Relaxed structures from a DFT study of a free-standing (101) film of 6 cation layers cut from tetragonal (P42/nmc) Hf0.5Zr0.5O2; indexed on a 3.6 × 3.6 × 5.2 Å cell, Hf and Zr in alternate planes, 1×2 cell, bare, doped with 2 La for Hf and 1 O vacancy per 90 Å² cell

They can include metastable forms, forms that only their symmetry keeps from distorting, and reference structures, such as a clean host or a free molecule. Many lattices were held, and may come from another functional. Learned potentials proposed many of the starting structures, and made any amorphous part.

A film (22 Hf, 2 La, 95 O and 24 Zr atoms), relaxed in r2SCAN+rVV10:
143
Lattice="7.1594 0 0 7.1594 12.5941 0 0 0 30.9" pbc="T T F"
O 0.281 0.148 6.986
O 7.003 6.522 7.021
O 10.507 6.473 6.982
O 3.714 0.227 7.093
O 5.277 3.694 7.298
O 8.826 3.718 7.273
O 9.077 10.013 7.271
O 12.639 10.013 7.273
Hf 3.452 4.658 7.894
Hf 7.06 4.675 7.88
Hf 7.287 10.937 7.924
Hf 10.855 10.927 7.909
Zr 1.643 1.37 7.972
Zr 5.176 1.471 8.021
Zr 9.123 7.726 7.95
Zr 5.559 7.77 7.973
O 10.848 8.582 8.538
O 7.072 2.216 8.599
O 3.46 2.342 8.59
O 7.28 8.63 8.552
O 5.259 5.874 8.774
O 8.85 5.851 8.805
O 12.674 12.154 8.8
O 9.035 12.113 8.857
O 7.065 4.419 9.923
O 10.856 10.712 9.947
O 3.515 4.468 9.958
O 7.222 10.725 9.998
O 5.26 1.667 10.249
O 5.462 8.01 10.202
O 9.043 7.994 10.216
O 1.732 1.649 10.284
Hf 3.489 2.606 10.819
Hf 7.08 2.557 10.8
Zr 5.403 5.692 10.83
Hf 7.256 8.835 10.836
Hf 10.833 8.842 10.84
Zr 8.991 5.716 10.863
Zr 8.916 11.983 10.905
Zr 12.519 11.953 10.856
O 7.188 6.583 11.383
O 10.787 6.595 11.427
O 3.57 0.174 11.53
O 7.121 0.262 11.489
O 5.323 3.799 11.684
O 8.9 3.811 11.684
O 9.019 10.075 11.722
O 12.574 10.074 11.746
O 3.53 2.354 12.876
O 7.116 2.394 12.885
O 7.23 8.651 12.903
O 10.781 8.666 12.919
O 5.419 5.96 13.159
O 8.963 5.997 13.151
O 8.904 12.192 13.251
O 12.536 12.18 13.293
Hf 3.56 0.506 13.762
Hf 7.145 0.555 13.778
Zr 8.964 3.642 13.783
Zr 5.388 3.666 13.773
Hf 7.185 6.79 13.802
Hf 10.773 6.773 13.79
Zr 8.955 9.9 13.792
Zr 12.52 9.927 13.821
O 3.585 4.556 14.24
O 7.183 4.535 14.361
O 7.175 10.668 14.516
O 10.723 10.77 14.466
O 1.757 1.772 14.635
O 5.335 1.771 14.632
O 5.403 8.028 14.668
O 9.004 8.047 14.714
O 7.164 0.299 15.822
O 3.512 0.354 15.838
O 10.802 6.583 15.846
O 7.18 6.627 15.855
O 5.344 3.991 16.046
O 9.015 3.941 16.075
O 12.49 10.108 16.225
O 8.974 10.108 16.318
Zr 5.386 1.622 16.712
Hf 7.17 4.715 16.731
Zr 5.381 7.822 16.724
Hf 7.147 11.05 16.71
Hf 10.746 11.109 16.709
Zr 1.8 1.628 16.75
Hf 3.603 4.743 16.777
Zr 8.938 7.892 16.783
O 7.151 2.567 17.044
O 3.618 2.512 17.315
O 10.778 8.528 17.532
O 7.121 8.673 17.48
O 12.507 12.31 17.496
O 8.955 5.953 17.576
O 8.903 12.327 17.626
O 5.439 5.987 17.687
O 7.18 4.544 18.834
O 3.623 4.606 18.846
O 10.806 10.795 18.766
O 7.09 10.889 18.79
O 5.495 1.874 18.999
O 1.709 2.092 18.97
O 8.915 8.023 19.184
O 5.393 7.952 19.44
Zr 8.967 5.754 19.596
Zr 12.477 12.138 19.591
Hf 3.638 2.639 19.696
Hf 10.719 8.968 19.681
Hf 7.152 9.051 19.71
Zr 8.929 12.112 19.704
O 3.503 0.531 19.754
Zr 5.405 5.742 19.805
Hf 7.176 2.718 19.886
O 7.171 0.447 20.294
O 8.941 10.215 20.463
O 5.404 3.82 20.583
O 7.35 6.473 20.628
O 10.587 6.556 20.597
O 12.551 10.263 20.559
O 8.979 4.016 20.722
O 12.274 12.567 21.643
O 3.557 2.36 21.746
O 7.076 8.825 21.797
O 10.803 8.856 21.782
O 7.316 2.452 21.958
O 5.384 5.948 22.007
O 8.998 12.457 22.049
Zr 6.879 0.454 22.492
Hf 10.854 6.93 22.636
Zr 12.478 9.945 22.605
Zr 7.091 6.898 22.667
Zr 9.055 3.565 22.775
La 8.953 10.064 22.835
Hf 3.585 0.642 22.963
La 5.41 3.702 22.955
O 7.518 4.91 23.3
O 3.305 4.96 23.26
O 8.98 7.511 23.288
O 6.855 11.138 23.309
O 5.336 7.979 23.548
O 10.998 11.135 23.476
O 5.444 1.371 23.701
O 2.327 1.952 23.918

A film (22 Hf, 2 La, 95 O and 24 Zr atoms), relaxed in r2SCAN+rVV10:
143
Lattice="7.1594 0 0 7.1594 12.5941 0 0 0 30.7" pbc="T T F"
O 0.257 0.187 7.012
O 7.018 6.517 7.016
O 10.561 6.493 6.997
O 3.774 0.219 7.055
O 5.301 3.71 7.284
O 8.867 3.718 7.274
O 9.093 10.023 7.266
O 12.668 10.023 7.268
Hf 3.495 4.665 7.892
Hf 7.086 4.673 7.884
Hf 7.306 10.948 7.911
Hf 10.88 10.943 7.904
Zr 1.66 1.413 7.978
Zr 5.219 1.455 7.996
Zr 9.15 7.74 7.956
Zr 5.579 7.763 7.969
O 10.874 8.605 8.538
O 3.502 2.322 8.58
O 7.094 2.268 8.587
O 7.3 8.622 8.552
O 5.292 5.872 8.783
O 8.88 5.86 8.796
O 9.077 12.136 8.83
O 12.68 12.154 8.806
O 7.106 4.439 9.934
O 3.542 4.459 9.951
O 7.262 10.734 9.974
O 10.863 10.729 9.954
O 5.306 1.675 10.245
O 5.482 8.009 10.206
O 9.07 8.001 10.21
O 1.75 1.668 10.257
Hf 3.524 2.592 10.814
Hf 7.108 2.573 10.802
Zr 5.428 5.699 10.839
Hf 7.279 8.848 10.829
Hf 10.856 8.855 10.826
Zr 9.009 5.709 10.852
Zr 8.952 11.983 10.879
Zr 12.542 11.974 10.859
O 7.217 6.594 11.388
O 10.802 6.589 11.429
O 3.591 0.219 11.5
O 7.162 0.259 11.482
O 5.358 3.805 11.685
O 8.931 3.81 11.682
O 9.032 10.085 11.718
O 12.609 10.086 11.725
O 3.565 2.369 12.879
O 7.154 2.388 12.883
O 7.242 8.666 12.902
O 10.814 8.678 12.899
O 5.438 5.98 13.154
O 8.987 5.986 13.153
O 8.949 12.198 13.245
O 12.556 12.197 13.251
Hf 3.595 0.516 13.769
Hf 7.173 0.542 13.768
Zr 8.986 3.646 13.775
Zr 5.41 3.653 13.776
Hf 7.209 6.799 13.783
Hf 10.792 6.792 13.767
Zr 8.986 9.933 13.795
Zr 12.552 9.939 13.797
O 7.197 4.533 14.349
O 3.615 4.566 14.256
O 7.193 10.716 14.48
O 10.769 10.772 14.459
O 1.799 1.762 14.629
O 5.371 1.767 14.626
O 5.412 8.054 14.674
O 9.035 8.054 14.678
O 3.596 0.345 15.833
O 7.169 0.304 15.823
O 7.214 6.638 15.828
O 10.796 6.616 15.847
O 5.361 3.969 16.043
O 9.033 3.963 16.043
O 8.995 10.13 16.255
O 12.543 10.131 16.252
Zr 1.814 1.611 16.729
Zr 5.411 1.607 16.727
Hf 7.196 4.715 16.716
Hf 3.616 4.751 16.7
Zr 5.407 7.875 16.725
Zr 8.986 7.877 16.728
Hf 7.19 11.071 16.713
Hf 10.769 11.106 16.75
O 7.191 2.572 16.987
O 3.613 2.492 17.32
O 10.777 8.601 17.479
O 7.195 8.691 17.457
O 5.488 5.982 17.611
O 8.929 5.979 17.609
O 8.978 12.329 17.58
O 12.542 12.324 17.582
O 3.623 4.63 18.742
O 7.201 4.512 18.823
O 10.758 10.814 18.808
O 7.19 10.953 18.792
O 1.696 2.011 18.969
O 5.534 2.004 18.97
O 5.404 7.962 19.281
O 8.983 7.963 19.277
Hf 3.615 2.674 19.603
Zr 5.395 5.791 19.649
Zr 9.002 5.791 19.648
Hf 7.193 9.076 19.627
Hf 10.774 8.984 19.701
Zr 8.98 12.161 19.707
Zr 12.57 12.169 19.708
O 3.613 0.567 19.752
Hf 7.194 2.741 19.898
O 7.194 0.541 20.332
O 8.927 10.199 20.469
O 12.61 10.203 20.459
O 5.274 3.921 20.618
O 9.123 3.924 20.621
O 7.199 6.387 20.622
O 10.775 6.416 20.623
O 7.181 8.787 21.624
O 3.617 2.319 21.718
O 10.776 8.923 21.767
O 9.23 12.292 21.847
O 12.32 12.289 21.85
O 7.196 2.806 22.006
Zr 9.018 9.987 22.559
Zr 12.539 9.981 22.553
Zr 5.228 3.526 22.658
Zr 9.162 3.528 22.66
Hf 7.193 7.014 22.677
Hf 3.615 0.509 22.938
La 7.195 0.538 22.928
O 5.797 5.513 22.894
O 8.589 5.512 22.905
La 10.774 6.755 23.105
O 7.196 10.803 23.269
O 5.576 8.163 23.499
O 8.811 8.164 23.49
O 10.77 10.97 23.496
O 3.616 4.299 23.568
O 2.035 1.7 23.703
O 5.197 1.7 23.702

A film (22 Hf, 2 La, 95 O and 24 Zr atoms), relaxed in r2SCAN+rVV10:
143
Lattice="7.1594 0 0 7.1594 12.5941 0 0 0 30.7" pbc="T T F"
O 0.162 0.217 7.045
O 3.776 0.2 7.021
O 6.938 6.498 6.999
O 10.554 6.521 7.018
O 5.244 3.72 7.277
O 8.836 3.718 7.281
O 9.045 10.027 7.269
O 12.625 10.03 7.265
Hf 3.46 4.676 7.886
Hf 7.033 4.669 7.891
Hf 7.254 10.949 7.904
Hf 10.84 10.954 7.909
Zr 5.191 1.429 7.98
Zr 1.6 1.45 7.991
Zr 5.523 7.743 7.957
Zr 9.112 7.767 7.97
O 7.247 8.611 8.537
O 3.468 2.282 8.587
O 7.042 2.318 8.579
O 10.833 8.624 8.554
O 5.256 5.863 8.797
O 8.826 5.875 8.784
O 12.617 12.145 8.823
O 9.049 12.155 8.81
O 3.482 4.447 9.937
O 7.076 4.459 9.95
O 7.233 10.734 9.957
O 10.799 10.74 9.97
O 1.686 1.678 10.246
O 5.444 8.005 10.21
O 9.015 8.013 10.205
O 5.282 1.675 10.252
Hf 3.483 2.58 10.805
Hf 7.061 2.592 10.813
Zr 8.963 5.704 10.841
Hf 7.23 8.859 10.824
Hf 10.813 8.853 10.828
Zr 5.384 5.711 10.852
Zr 8.918 11.981 10.862
Zr 12.489 11.988 10.873
O 7.177 6.592 11.429
O 10.752 6.6 11.389
O 7.124 0.23 11.496
O 3.539 0.261 11.483
O 5.305 3.813 11.683
O 8.893 3.809 11.686
O 8.987 10.091 11.722
O 12.562 10.091 11.717
O 3.528 2.391 12.884
O 7.101 2.375 12.879
O 7.189 8.684 12.896
O 10.774 8.671 12.902
O 5.361 5.99 13.153
O 8.971 5.984 13.154
O 8.928 12.203 13.248
O 12.486 12.203 13.243
Hf 3.548 0.543 13.767
Hf 7.128 0.522 13.769
Zr 5.359 3.651 13.776
Zr 8.942 3.656 13.777
Hf 7.166 6.798 13.766
Hf 10.743 6.804 13.781
Zr 8.925 9.944 13.795
Zr 12.518 9.939 13.793
O 3.571 4.537 14.349
O 7.148 4.571 14.257
O 10.725 10.726 14.475
O 7.143 10.775 14.458
O 1.744 1.77 14.627
O 5.334 1.767 14.628
O 5.409 8.06 14.676
O 8.943 8.059 14.672
O 3.545 0.31 15.823
O 7.127 0.347 15.833
O 7.168 6.622 15.846
O 10.746 6.645 15.826
O 5.406 3.968 16.043
O 8.894 3.974 16.043
O 8.918 10.136 16.249
O 12.526 10.136 16.252
Zr 1.785 1.613 16.726
Zr 5.348 1.613 16.729
Hf 3.57 4.721 16.715
Hf 7.148 4.757 16.698
Zr 5.36 7.883 16.725
Zr 8.94 7.882 16.723
Hf 10.723 11.077 16.713
Hf 7.143 11.108 16.75
O 3.565 2.577 16.988
O 7.146 2.497 17.319
O 7.15 8.612 17.475
O 10.728 8.696 17.456
O 5.301 5.985 17.608
O 9.02 5.988 17.609
O 8.915 12.331 17.58
O 12.511 12.33 17.581
O 7.155 4.635 18.74
O 3.572 4.518 18.822
O 7.141 10.819 18.808
O 10.715 10.958 18.791
O 1.905 2.008 18.97
O 5.227 2.014 18.968
O 5.357 7.969 19.275
O 8.935 7.968 19.278
Hf 7.146 2.68 19.601
Zr 5.374 5.797 19.647
Zr 8.926 5.796 19.647
Hf 10.724 9.08 19.627
Hf 7.146 8.989 19.701
Zr 8.938 12.17 19.706
Zr 12.507 12.169 19.707
O 7.141 0.572 19.752
Hf 3.566 2.746 19.895
O 3.566 0.545 20.331
O 8.983 10.204 20.466
O 12.458 10.206 20.462
O 5.496 3.929 20.617
O 8.803 3.926 20.617
O 7.148 6.421 20.621
O 10.729 6.393 20.62
O 10.729 8.793 21.624
O 7.147 2.323 21.716
O 7.14 8.928 21.766
O 8.69 12.298 21.845
O 12.758 12.292 21.85
O 3.567 2.811 22.003
Zr 8.9 9.991 22.558
Zr 12.537 9.986 22.553
Zr 5.534 3.531 22.657
Zr 8.759 3.531 22.657
Hf 10.725 7.018 22.676
La 3.566 0.543 22.926
Hf 7.145 0.513 22.936
O 4.962 5.517 22.898
O 9.33 5.517 22.895
La 7.145 6.759 23.102
O 10.721 10.808 23.269
O 5.181 8.167 23.497
O 9.105 8.167 23.491
O 7.148 10.975 23.494
O 7.147 4.304 23.566
O 1.567 1.705 23.701
O 5.565 1.705 23.701

A film (22 Hf, 2 La, 95 O and 24 Zr atoms), relaxed in r2SCAN+rVV10:
143
Lattice="7.1594 0 0 7.1594 12.5941 0 0 0 30.7" pbc="T T F"
O 0.221 0.21 7.018
O 6.987 6.54 7.02
O 10.524 6.514 6.997
O 3.743 0.238 7.057
O 5.268 3.733 7.288
O 8.833 3.739 7.28
O 9.06 10.045 7.271
O 12.635 10.044 7.275
Hf 3.462 4.687 7.895
Hf 7.052 4.695 7.888
Hf 7.274 10.971 7.916
Hf 10.846 10.966 7.909
Zr 1.626 1.437 7.983
Zr 5.188 1.474 8
Zr 5.547 7.787 7.972
Zr 9.116 7.761 7.957
O 10.84 8.624 8.542
O 3.47 2.341 8.584
O 7.06 2.291 8.591
O 7.267 8.644 8.557
O 5.257 5.896 8.784
O 8.847 5.882 8.8
O 9.045 12.158 8.834
O 12.645 12.175 8.812
O 7.072 4.462 9.936
O 3.508 4.48 9.954
O 10.829 10.75 9.959
O 7.228 10.757 9.978
O 5.274 1.697 10.249
O 5.449 8.03 10.209
O 9.036 8.022 10.215
O 1.715 1.691 10.26
Hf 3.491 2.614 10.817
Hf 7.074 2.596 10.807
Zr 5.395 5.723 10.841
Hf 7.246 8.87 10.833
Hf 10.823 8.876 10.829
Zr 8.977 5.732 10.855
Zr 8.919 12.006 10.884
Zr 12.509 11.996 10.865
O 7.184 6.615 11.394
O 10.77 6.61 11.434
O 3.557 0.243 11.503
O 7.128 0.281 11.487
O 5.325 3.828 11.689
O 8.897 3.832 11.686
O 8.997 10.107 11.723
O 12.575 10.107 11.729
O 3.532 2.392 12.882
O 7.12 2.41 12.886
O 7.207 8.687 12.906
O 10.779 8.699 12.901
O 5.403 6 13.159
O 8.953 6.008 13.157
O 8.915 12.221 13.248
O 12.52 12.219 13.254
Hf 3.561 0.539 13.772
Hf 7.138 0.563 13.772
Zr 5.375 3.675 13.779
Zr 8.951 3.669 13.779
Hf 7.175 6.821 13.787
Hf 10.758 6.814 13.772
Zr 8.951 9.954 13.799
Zr 12.516 9.96 13.8
O 3.58 4.587 14.262
O 7.163 4.555 14.353
O 7.157 10.739 14.482
O 10.733 10.793 14.462
O 1.765 1.784 14.631
O 5.336 1.788 14.629
O 5.376 8.076 14.678
O 9 8.076 14.682
O 7.136 0.326 15.827
O 3.561 0.365 15.836
O 7.178 6.661 15.832
O 10.76 6.639 15.851
O 5.326 3.991 16.046
O 8.997 3.986 16.046
O 8.959 10.152 16.257
O 12.508 10.153 16.255
Zr 1.779 1.631 16.732
Zr 5.376 1.629 16.729
Hf 7.161 4.738 16.719
Hf 3.58 4.773 16.702
Zr 5.371 7.898 16.728
Zr 8.95 7.899 16.732
Hf 7.154 11.093 16.717
Hf 10.734 11.126 16.754
O 7.156 2.593 16.992
O 3.577 2.514 17.322
O 10.741 8.626 17.482
O 7.16 8.714 17.46
O 5.452 6.005 17.614
O 8.892 6.001 17.612
O 8.943 12.348 17.583
O 12.507 12.347 17.584
O 3.588 4.652 18.744
O 7.165 4.535 18.826
O 10.728 10.836 18.812
O 7.151 10.975 18.795
O 1.659 2.03 18.972
O 5.497 2.026 18.972
O 5.368 7.985 19.283
O 8.948 7.986 19.28
Hf 3.579 2.696 19.603
Hf 7.156 9.098 19.631
Zr 5.359 5.814 19.652
Zr 8.965 5.814 19.651
Hf 10.737 9.006 19.705
Zr 8.942 12.186 19.71
Zr 12.531 12.188 19.71
O 3.576 0.589 19.755
Hf 7.157 2.762 19.897
O 7.157 0.562 20.334
O 8.891 10.223 20.47
O 12.575 10.223 20.467
O 5.236 3.943 20.619
O 9.088 3.945 20.619
O 7.162 6.41 20.623
O 10.739 6.439 20.624
O 7.154 8.81 21.628
O 3.58 2.34 21.718
O 10.735 8.944 21.77
O 9.191 12.314 21.851
O 12.283 12.313 21.851
O 7.16 2.828 22.004
Zr 8.975 10.006 22.561
Zr 12.497 10.005 22.56
Zr 5.192 3.549 22.658
Zr 9.125 3.549 22.658
Hf 7.158 7.036 22.679
Hf 3.578 0.532 22.939
La 7.158 0.561 22.929
O 5.762 5.535 22.895
O 8.554 5.535 22.9
La 10.737 6.776 23.104
O 7.156 10.825 23.273
O 5.539 8.185 23.498
O 8.774 8.185 23.498
O 10.736 10.992 23.497
O 3.58 4.321 23.566
O 1.998 1.723 23.703
O 5.16 1.723 23.703

A film (22 Hf, 2 La, 95 O and 24 Zr atoms), relaxed in r2SCAN+rVV10:
143
Lattice="7.1594 0 0 7.1594 12.5941 0 0 0 31.1" pbc="T T F"
O 3.854 0.147 7.012
O 6.954 6.482 7.038
O 0.135 0.224 7.112
O 10.573 6.496 7.064
O 5.258 3.713 7.301
O 8.857 3.686 7.325
O 9.047 10.006 7.302
O 12.66 9.999 7.305
Hf 3.486 4.648 7.921
Hf 7.042 4.649 7.939
Hf 7.274 10.932 7.931
Hf 10.86 10.932 7.945
Zr 5.224 1.371 7.998
Zr 1.603 1.471 8.038
Zr 5.542 7.723 7.998
Zr 9.127 7.738 8.009
O 3.497 2.231 8.619
O 7.046 2.331 8.613
O 7.266 8.569 8.608
O 10.848 8.621 8.568
O 5.277 5.836 8.839
O 8.836 5.85 8.822
O 9.099 12.153 8.818
O 12.61 12.109 8.874
O 3.489 4.413 9.968
O 7.099 4.442 10.003
O 7.271 10.72 9.969
O 10.804 10.719 10.021
O 5.44 7.979 10.247
O 9.055 7.977 10.246
O 5.314 1.646 10.295
O 1.692 1.668 10.269
Hf 3.512 2.543 10.845
Hf 7.072 2.573 10.861
Zr 5.403 5.689 10.895
Zr 8.974 5.674 10.879
Hf 7.248 8.836 10.859
Hf 10.829 8.841 10.852
Zr 8.939 11.958 10.872
Zr 12.509 11.976 10.925
O 7.193 6.595 11.428
O 7.155 0.202 11.543
O 3.549 0.263 11.49
O 10.768 6.538 11.489
O 5.313 3.789 11.719
O 8.909 3.776 11.737
O 8.974 10.068 11.748
O 12.622 10.069 11.738
O 3.566 2.368 12.935
O 7.081 2.353 12.919
O 10.803 8.661 12.905
O 7.21 8.647 12.956
O 5.42 5.932 13.201
O 8.949 5.949 13.2
O 8.962 12.179 13.276
O 12.489 12.195 13.258
Hf 3.563 0.518 13.805
Hf 7.155 0.482 13.806
Zr 5.377 3.625 13.819
Zr 8.962 3.654 13.818
Hf 7.179 6.778 13.814
Hf 10.766 6.776 13.813
Zr 8.95 9.931 13.82
Zr 12.534 9.892 13.818
O 3.583 4.562 14.311
O 7.169 4.487 14.429
O 7.151 10.778 14.425
O 10.758 10.7 14.528
O 1.739 1.766 14.647
O 5.355 1.721 14.694
O 5.359 8.01 14.694
O 9.051 8.039 14.682
O 3.482 0.302 15.835
O 7.218 6.637 15.841
O 7.214 0.264 15.892
O 10.762 6.6 15.924
O 9.022 3.941 16.146
O 5.309 3.957 16.094
O 8.902 10.13 16.2
O 12.585 10.086 16.215
Zr 1.776 1.576 16.733
Zr 8.963 7.905 16.726
Hf 10.75 11.008 16.744
Zr 5.385 1.567 16.752
Hf 7.147 4.705 16.761
Hf 3.593 4.754 16.777
Zr 5.39 7.883 16.777
Hf 7.147 11.019 16.76
O 7.147 2.548 16.974
O 10.746 8.775 17.344
O 3.594 2.439 17.375
O 7.194 8.667 17.514
O 12.446 12.237 17.494
O 5.532 5.999 17.641
O 9.027 12.25 17.634
O 8.868 6.012 17.671
O 3.639 4.785 18.84
O 7.061 4.383 18.869
O 7.218 10.855 18.874
O 1.509 1.737 19.045
O 10.644 10.831 18.952
O 5.649 1.783 19.127
O 5.311 8.103 19.156
O 9.064 8.153 19.263
Zr 5.476 5.791 19.707
Zr 9.04 5.957 19.673
Zr 8.892 12.058 19.67
La 3.538 2.673 19.837
Hf 7.172 8.889 19.785
La 12.526 12.103 19.849
Zr 10.781 8.991 19.881
Hf 7.191 2.709 20.037
O 7.221 6.735 20.002
O 10.833 6.666 20.54
O 8.865 4.114 20.703
O 8.836 10.38 20.844
O 0.243 0.405 20.891
O 3.213 0.385 20.863
O 5.444 3.855 20.871
O 12.588 9.943 20.853
O 7.396 8.547 21.82
O 5.651 6.099 21.995
O 10.572 8.786 22.013
O 7.373 2.66 22.187
O 8.98 6.185 22.291
O 12.42 12.21 22.311
O 3.298 2.669 22.385
Hf 3.902 6.855 22.608
Zr 8.969 4.148 22.718
Zr 12.335 10.084 22.837
Hf 7.028 0.596 22.861
Hf 3.56 0.667 22.856
Zr 5.474 3.796 22.886
Zr 8.804 9.859 22.9
Hf 7.224 7.051 23.122
O 7.107 10.953 23.353
O 10.557 10.978 23.429
O 3.764 4.94 23.482
O 1.713 0.621 23.6
O 5.394 1.788 23.604
O 5.355 8.065 23.642
O 7.173 4.831 23.675
O 8.516 8.258 24.088

A film (22 Hf, 2 La, 95 O and 24 Zr atoms), relaxed in r2SCAN+rVV10:
143
Lattice="7.1594 0 0 7.1594 12.5941 0 0 0 30.9" pbc="T T F"
O 0.237 0.146 6.996
O 3.782 0.175 7.015
O 6.952 6.443 6.994
O 10.563 6.47 7.013
O 5.263 3.671 7.269
O 8.858 3.685 7.259
O 9.085 9.968 7.269
O 12.652 9.982 7.26
Hf 3.475 4.624 7.889
Hf 7.061 4.61 7.883
Hf 7.291 10.907 7.885
Hf 10.875 10.921 7.891
Zr 1.634 1.388 7.956
Zr 5.203 1.422 7.971
Zr 5.558 7.688 7.956
Zr 9.147 7.719 7.969
O 7.074 2.264 8.537
O 7.276 8.559 8.539
O 3.481 2.262 8.569
O 10.869 8.561 8.565
O 5.267 5.816 8.798
O 8.843 5.822 8.787
O 9.08 12.111 8.8
O 12.663 12.119 8.788
O 3.505 4.401 9.944
O 7.079 4.4 9.94
O 7.269 10.696 9.941
O 10.844 10.697 9.946
O 1.707 1.639 10.226
O 5.31 1.659 10.213
O 5.481 7.939 10.226
O 9.043 7.958 10.213
Hf 3.503 2.518 10.812
Hf 7.093 2.536 10.809
Zr 8.989 5.651 10.837
Hf 7.257 8.831 10.812
Hf 10.847 8.817 10.811
Zr 12.519 11.95 10.838
Zr 5.4 5.656 10.851
Zr 8.95 11.955 10.854
O 3.581 0.248 11.413
O 10.769 6.542 11.418
O 7.144 0.206 11.469
O 7.205 6.51 11.458
O 5.314 3.754 11.696
O 8.898 3.764 11.686
O 9.032 10.053 11.699
O 12.612 10.064 11.691
O 3.497 2.339 12.882
O 7.131 2.336 12.877
O 7.219 8.637 12.883
O 10.851 8.637 12.878
O 5.378 5.91 13.176
O 9.007 5.878 13.197
O 8.978 12.208 13.184
O 12.498 12.174 13.209
Hf 7.157 0.457 13.748
Hf 7.194 6.748 13.746
Hf 3.59 0.494 13.787
Zr 5.387 3.615 13.768
Zr 8.955 3.618 13.78
Hf 10.761 6.783 13.773
Zr 8.963 9.912 13.767
Zr 12.557 9.919 13.781
O 7.151 4.503 14.334
O 7.203 10.811 14.34
O 3.604 4.414 14.437
O 10.744 10.696 14.458
O 1.732 1.709 14.648
O 5.325 1.748 14.614
O 5.451 8.003 14.636
O 9.03 8.035 14.606
O 3.614 0.264 15.818
O 7.046 0.316 15.819
O 7.289 6.596 15.805
O 10.744 6.553 15.821
O 8.889 3.884 16.109
O 12.64 10.177 16.119
O 5.451 3.83 16.194
O 8.877 10.105 16.214
Zr 1.774 1.594 16.683
Zr 5.322 1.586 16.711
Hf 3.591 4.655 16.736
Zr 5.412 7.867 16.662
Zr 9.042 7.866 16.691
Hf 10.761 10.948 16.733
Hf 7.176 4.783 16.767
Hf 7.172 11.107 16.752
O 3.526 2.499 17.119
O 10.83 8.792 17.061
O 7.165 2.336 17.475
O 5.447 6.002 17.509
O 7.188 8.567 17.505
O 8.916 12.297 17.484
O 9.006 5.953 17.595
O 12.464 12.272 17.611
O 10.779 10.769 18.844
O 3.584 4.516 18.853
O 7.338 4.538 18.921
O 6.983 10.841 18.89
O 5.194 1.828 19.021
O 9.22 8.094 18.993
O 1.84 1.96 19.314
O 5.335 8.279 19.389
Zr 9.072 5.868 19.633
Zr 7.342 8.888 19.62
Zr 12.434 12.113 19.65
Zr 7.017 2.605 19.715
La 5.462 5.851 19.831
La 8.943 12.161 19.795
Hf 3.559 2.757 20.078
Hf 10.744 9.032 20.148
O 7.538 6.886 20.622
O 6.816 0.44 20.677
O 8.87 9.961 20.671
O 3.829 0.563 20.792
O 5.416 3.639 20.799
O 10.619 6.832 20.794
O 9.291 4.322 20.911
O 12.046 10.554 20.997
O 7.58 2.579 21.756
O 6.873 9.032 21.794
O 3.444 2.655 22.135
O 8.971 12.187 22.219
O 5.574 5.905 22.281
O 10.51 8.889 22.282
Zr 8.526 10.103 22.714
Hf 7.32 0.794 22.765
Hf 10.919 6.762 22.835
Hf 7.149 7.239 22.786
Hf 3.452 0.692 22.878
Zr 5.412 3.692 22.868
Zr 8.96 3.899 22.894
Zr 12.316 10.021 22.946
O 8.887 6.14 22.972
O 6.829 11.294 23.25
O 5.451 1.516 23.318
O 3.751 4.733 23.595
O 11.098 11.436 23.624
O 5.287 7.996 23.679
O 1.786 1.608 23.767
O 7.115 4.142 23.763
O 8.185 8.604 23.906
